Calculated properties

Q: What does r2SCAN+rVV10 give for GdSeCl [Pmmn, #59]?
A: The field gradient Vzz (Gd) is -5.24 ×10²¹ V/m², the field gradient's asymmetry (Gd) is 0.07, the quadrupole coupling size (Gd) is 161 MHz, the highest NQR line (Gd) is 80.6 MHz, the field gradient Vzz (Se) is 1.90 ×10²¹ V/m² and the field gradient's asymmetry (Se) is 0.86.